According to r²SCAN, the (100) surface of Tb6Al3Sb [Pmc21] has a surface energy γ of 1.1 J m⁻².
At the r²SCAN level, a (112)-oriented Ba₂FeMnO₁₂Sr₂TaW surface [No. 81] shows a surface energy γ of 1.1 J m⁻².
According to r²SCAN, a (10-12)-oriented BaO₃Tc surface [No. 194] has a surface energy γ of 1.3 J m⁻².
At the r²SCAN level, a (111)-oriented Ag₃Ge₃P₆Sn₂ surface [No. 217] (remark: may be polar) shows a surface energy γ of 0.9 J m⁻².
According to PBEsol, the (0001) surface of LiMgSc5V2N8 [P3m1] has a surface energy γ of 0.3 J m⁻².
At the r2SCAN+rVV10 level, the (11-20) surface of CsRb2TlAt4 [R-3m] shows a surface energy γ of 0.2 J m⁻².
According to r²SCAN, a (11-21)-oriented AsHNiZr surface [No. 187] (spin polarization neglected) has a surface energy γ of 1.1 J m⁻².
According to r²SCAN, a (001)-oriented Be₄KP₃ surface [No. 123] (remark: may be polar) has a surface energy γ of 1.2 J m⁻².